{"compound": "KBiO2", "space_group": "No. 166", "system": "at the lattice parameters of RbBiO2", "method": "BLYP", "average electron effective mass [m_e]": 0.35}